formula  system  method  remark  fragment rise at 141.75 fs [Å]  fragment rise at 170.66 fs [Å]  fragment rise at 194.66 fs [Å]  fragment rise at 220.96 fs [Å]  fragment rise at 250.65 fs [Å]
rearranged form of amorphous HfO2 with F, then modified (O replaced by 2 F: 3.3 per nm²)  recoil ejection of HfF from the surface, kick along the outward normal to the group HfF as a whole, which has 6 Hf-F bonds to the surface and whose Hf lies 1.82 Å below the highest atom, 1.19 nm² cell at 0 K, one trajectory after a recoil of 15.9 eV, the departing fragment being the kicked atoms with any ligands that hung on them, less any that have broken away  r2SCAN molecular dynamics  may be off, as the trajectory didn't conserve energy well; a learned potential made the glass  3.50  4.05  4.54  5.04  5.53